Calculated properties

Within r²SCAN+rVV10, the reaction Si-O + H2 → Si-H + H-O of one molecule with one Si-O bond in amorphous SiO2 of ordinary density, built by bond switching (at one 1.64 Å bond picked for a low transition state, with the attacked Si bonded to 4 O, and the leaving O to 2 Si at an angle of 129° to the bond) (remark: this method missed its lab check on reaction energies; the glass is a bond-switching model) is found to have a Δ_rG at 25 °C and gas partial pressures of 1 bar each of 1.68 eV, a Δ_rG at 400 °C and gas partial pressures of 1 bar each of 2.13 eV and a Δ_rG at 900 °C and gas partial pressures of 1 bar each of 2.72 eV.